DFT results

The (010) surface of MgLa2Co2 in C2/m (11.4 Å film) was studied in PET-OMat-S (machine-learned potential), where its surface energy equals 0.68 J/m².
The (100) surface of RhGeTe in Pbca (9.5 Å film) was studied in DFT-LDA (remark: doubtful: it includes the strain energy of another functional's geometry), where its surface energy equals 1.29 J/m².
The (10-11) surface of Fe4Co3 in R-3m (10.1 Å film) was studied in HSE06 hybrid DFT (remark: doubtful: it includes the strain energy of another functional's geometry), where its surface energy equals 2.67 J/m².
A (111) slab of vacancy-ordered double perovskite Br6Cs2Hf (12.4 Å film) was studied in DFT (PBEsol), where its surface energy equals 0.06 J/m².
Within DFT (PBEsol), the (11-20) surface of La2ZnPtO6 in R-3 (11.4 Å film) is found to have a surface energy of 1.23 J/m².
The (100) surface of Ir5Pt in Cmmm (7.7 Å film) was studied in r2SCAN+SOC (remark: doubtful: it includes the strain energy of another functional's geometry), where its surface energy equals 2.90 J/m².
Within DFT (PBEsol), the (010) surface of KLi2Sb in Pmmn (14.0 Å film) is found to have a surface energy of 0.39 J/m².
A (100) slab of Hf2N2O in C2/m (17.7 Å film) was studied in DFT (PBEsol), where its surface energy equals 1.77 J/m².